We ran r²SCAN on orthorhombic LaNiSi₂ (Cmcm) and found that its real part of the dielectric constant at a wavelength of 633 nm is 1.9 and its imaginary part of the relative permittivity at 633 nm is 17.

We ran r²SCAN on tetragonal Ti₂NbIn (P4/mmm) and found that its real part of the dielectric constant at a wavelength of 633 nm is 6.0 and its imaginary part of the relative permittivity at 633 nm is 26.

When tetragonal SrPdAs (I4₁md) is calculated with r²SCAN, the real part of the dielectric constant at a wavelength of 633 nm is 2.1 and the imaginary part of the relative permittivity at 633 nm is 13.

We ran r²SCAN on orthorhombic LaAsS (Pnma) and found that its real part of the dielectric constant at a wavelength of 633 nm is 10 and its imaginary part of the relative permittivity at 633 nm is 8.1.

When UAl2Si (P4/mmm) is calculated with r²SCAN, the real part of the dielectric constant at a wavelength of 633 nm is -3.2 and the imaginary part of the relative permittivity at 633 nm is 21.

When hexagonal V₂Rh₃Ir₃ (P6̄m2) is calculated with r²SCAN, the real part of the dielectric constant at a wavelength of 633 nm is 7.5 and the imaginary part of the relative permittivity at 633 nm is 61.

We ran r²SCAN on B2 lithium auride and found that its real part of the dielectric constant at a wavelength of 633 nm is -25 and its imaginary part of the relative permittivity at 633 nm is 16.

When tetragonal Mn3Ge (I4/mmm) is calculated with r²SCAN, the real part of the dielectric constant at a wavelength of 633 nm is 4.9 and the imaginary part of the relative permittivity at 633 nm is 22.

When monoclinic Sc₃MgO (Cm) is calculated with r²SCAN, the real part of the dielectric constant at a wavelength of 633 nm is -3.0 and the imaginary part of the relative permittivity at 633 nm is 15.

We ran r²SCAN on tetragonal LaNi₂GaP (P4/nmm) and found that its real part of the dielectric constant at a wavelength of 633 nm is -0.23 and its imaginary part of the relative permittivity at 633 nm is 12.

We ran r²SCAN on orthorhombic MgNi₂H₃ (Cmce) and found that its real part of the dielectric constant at a wavelength of 633 nm is 4.5 and its imaginary part of the relative permittivity at 633 nm is 5.7.

We ran r²SCAN on RbCd2F6 (P-31m) and found that its real part of the dielectric constant at a wavelength of 633 nm is 0.15 and its imaginary part of the relative permittivity at 633 nm is 2.4.

When CaMg14Si (Amm2) is calculated with r²SCAN, the real part of the dielectric constant at a wavelength of 633 nm is -28 and the imaginary part of the relative permittivity at 633 nm is 14.

When monoclinic Ca₃Zn₄Al₇ (C2/m) is calculated with r²SCAN, the real part of the dielectric constant at a wavelength of 633 nm is -5.1 and the imaginary part of the relative permittivity at 633 nm is 25.

We ran r²SCAN on monoclinic Mg₈PtZn₂ (C2/m) and found that its real part of the dielectric constant at a wavelength of 633 nm is -25 and its imaginary part of the relative permittivity at 633 nm is 23.

We ran r²SCAN on tetragonal Sr₂IrSn₈ (P4/mmm) and found that its real part of the dielectric constant at a wavelength of 633 nm is -16 and its imaginary part of the relative permittivity at 633 nm is 26.

We ran r²SCAN on hexagonal Mo₄InGaC₂ (P6̄m2) and found that its real part of the dielectric constant at a wavelength of 633 nm is 1.9 and its imaginary part of the relative permittivity at 633 nm is 13.

When tetragonal Hf₂RuAu (P4/mmm) is calculated with r²SCAN, the real part of the dielectric constant at a wavelength of 633 nm is -2.4 and the imaginary part of the relative permittivity at 633 nm is 13.

We ran r²SCAN on tetragonal CrNi₅Pd₂ (I4/mmm) and found that its real part of the dielectric constant at a wavelength of 633 nm is -16 and its imaginary part of the relative permittivity at 633 nm is 26.

We ran r²SCAN on tetragonal Ca₂NiSn₈ (P4/mmm) and found that its real part of the dielectric constant at a wavelength of 633 nm is -24 and its imaginary part of the relative permittivity at 633 nm is 23.

We ran r²SCAN on tetragonal LaNb₄O₆ (P4/mmm) and found that its real part of the dielectric constant at a wavelength of 633 nm is 5.4 and its imaginary part of the relative permittivity at 633 nm is 15.

We ran r²SCAN on hexagonal ErPdAl and found that its real part of the dielectric constant at a wavelength of 633 nm is -0.62 and its imaginary part of the relative permittivity at 633 nm is 14.

We ran r2SCAN+rVV10 on trigonal Mg₂ZrN₂ (P3̄m1) and found that its real part of the dielectric constant at a wavelength of 633 nm is -0.77 and its imaginary part of the relative permittivity at 633 nm is 4.4.

When BaPd4Au8 (I4/mmm) is calculated with r²SCAN, the real part of the dielectric constant at a wavelength of 633 nm is -3.6 and the imaginary part of the relative permittivity at 633 nm is 14.